Pt5InGa [P4/mmm] by r²SCAN -> reflectance dip wavelength 620 nm, R at the reflectance dip 58 %
orthorhombic GaPd3Sc [Cmcm] by r²SCAN -> reflectance dip wavelength 390 nm, R at the reflectance dip 39 %
tetragonal Cu4Y [I4/mmm] by r²SCAN -> reflectance dip wavelength 470 nm, R at the reflectance dip 42 %
hexagonal In2Pt4ScY [P-6m2] by r²SCAN -> reflectance dip wavelength 530 nm, R at the reflectance dip 43 %
hexagonal Zn4ScSr [P6/mmm] by r²SCAN -> reflectance dip wavelength 560 nm, R at the reflectance dip 45 %
tetragonal Au2PdMn [P4/mmm] by r²SCAN -> reflectance dip wavelength 440 nm, R at the reflectance dip 47 %
trigonal Sc3AsS2 [P-3m1] by r²SCAN -> reflectance dip wavelength 660 nm, R at the reflectance dip 19 %
V4C [I41/amd] by r²SCAN -> reflectance dip wavelength 420 nm, R at the reflectance dip 56 %
cubic InCuNiSc [F-43m] by r²SCAN -> reflectance dip wavelength 420 nm, R at the reflectance dip 34 %
CaNi2Ga5 [Immm] by r²SCAN -> reflectance dip wavelength 410 nm, R at the reflectance dip 48 %
cubic NbZr3O [Pm-3m] by r²SCAN -> reflectance dip wavelength 410 nm, R at the reflectance dip 52 %
hexagonal ReCeH9 [P6_3/mmc] by r²SCAN -> reflectance dip wavelength 520 nm, R at the reflectance dip 11 %
LaCu4P3 [P4/mmm] by r²SCAN -> reflectance dip wavelength 520 nm, R at the reflectance dip 32 %
orthorhombic AgCuCa2 [Amm2] by r²SCAN -> reflectance dip wavelength 720 nm, R at the reflectance dip 64 %
rhombohedral NbTi3Se8 [R-3m] by r2SCAN+rVV10 -> reflectance dip wavelength 490 nm, R at the reflectance dip 22 %
cubic GaZnCuPt [F-43m] by r²SCAN -> reflectance dip wavelength 530 nm, R at the reflectance dip 26 %